First-principles data

With DD-r²SCAN, we obtain for a Si monovacancy complexed with a P substitutional on Si (VSi–PSi) in 4H-silicon carbide (hexagonal and quasi-cubic Si sites, net spin 3 μB at charge 0 and 2 μB at charge -1, metastable configuration at charge 0) a (0/-) charge transition level above the VBM of 1.87 eV and a (0/-) charge transition level below the CBM of 1.63 eV.

With HISS, we obtain for interstitial O complexed with Zn on a lattice site ($\mathrm{O_{i}}$–$\mathrm{Zn_{Si}}$) in silicon (Si) (N↑ − N↓ equivalent to 0 μB at q = 0 and 1 μB at q = -1, higher-lying local minimum at q = 0) (remark: this method missed its lab check) a (0/-) charge transition level above the VBM of 0.85 eV and a (0/-) charge transition level below the CBM of 0.57 eV.

With HISS, we obtain for a La substitutional on Hf complexed with a C substitutional on O (LaHf–CO) in monoclinic hafnium oxide (3-fold Hf-coordinated O site, mean distance 2.08 Å, total magnetic moment 0 μB for q = +3 and 1 μB for q = +2) (remark: it has rearranged away from the named sites; this method missed its lab check) a (3+/2+) charge transition level above the VBM of 3.57 eV and a (3+/2+) charge transition level below the CBM of 3.01 eV.

Calculations on an Au substitutional on Cd (AuCd) in hexagonal cadmium sulfide with HSE06 (remark: spin-orbit coupling matters here, and is left out; less sure for a partly filled d or f shell; a lower state may be missing) yield a (0/-) charge transition level above the VBM of 0.91 eV and a (0/-) charge transition level below the CBM of 1.31 eV.

With HSE06, we obtain for Bi on Ga's site in beta-Ga2O3 (C2/m) (on the Ga site with 6 O neighbours at a mean 2.00 Å, net spin 0 μB at charge +2 and 1 μB at charge +1) a (2+/+) charge transition level above the VBM of 2.03 eV and a (2+/+) charge transition level below the CBM of 2.18 eV.

With HISS, we obtain for a Rh substitutional on Hf (RhHf) in HZO (HfZrO$_4$) (No. 7) (spin state with total moment 2 μB for defect charge +1 and 1 μB for defect charge 0) (remark: this method missed its lab check) a (+/0) charge transition level above the VBM of 1.33 eV and a (+/0) charge transition level below the CBM of 5.17 eV.

With DD-r²SCAN, we obtain for Fe on Ga's site next to Zn on Ga's site in wurtzite GaN (P63mc) (net spin 4 μB at charge 0 and 5 μB at charge -1, in a metastable form at charge 0) a (0/-) charge transition level above the VBM of 0.82 eV and a (0/-) charge transition level below the CBM of 2.87 eV.

With DD-r²SCAN, we obtain for Li on Zn's site next to interstitial F in InGaZnO4 (P2/m) (with its cations ordered, net spin 3 μB at charge +1 and 2 μB at charge 0, in a metastable form at charge 0) (remark: the same atoms are lower as another defect) a (+/0) charge transition level above the VBM of 0.86 eV and a (+/0) charge transition level below the CBM of 3.22 eV.